According to r²SCAN+rVV10, monoclinic MnNiP2 in P2_1/m, no. 11 has a volume of 11.9 Å³/atom.